Simulation summary

Na3CrTi2Te6 (C2/m) by r2SCAN+rVV10 -> nearest neighbours (Cr–Te) 2.78 Å, nearest neighbours (Ti–Te) 2.82 Å, nearest neighbours (Na–Te) 3.14 Å
BaSbSr (F-43m) by r2SCAN+rVV10 -> nearest neighbours (Ba–Sb) 3.47 Å, nearest neighbours (Sr–Sb) 3.47 Å
ordered W0.5Mo0.5Te0.5Se0.5S (P3m1) by r2SCAN+rVV10 -> nearest neighbours (Mo–S) 2.43 Å, nearest neighbours (W–S) 2.43 Å, nearest neighbours (W–Se) 2.53 Å, nearest neighbours (Mo–Te) 2.68 Å
W4Rh5Zn (P4/mmm) by r2SCAN -> nearest neighbours (Rh–Zn) 2.64 Å, nearest neighbours (W–Rh) 2.68 Å